Simulation summary

With r²SCAN, we obtain for monoclinic InGaLu<sub>2</sub>O<sub>6</sub> (C2/m) a mixing enthalpy with respect to Cmcm GaLuO<sub>3</sub> and Cmcm InLuO<sub>3</sub> of 13.53 meV atom⁻¹. Calculations on the (010) surface of MgPtPd4 (Cmmm) (17.4 Å film) with MACE-MPA-0 (machine-learned potential) yield a surface energy σ of 1.60 J/m^2.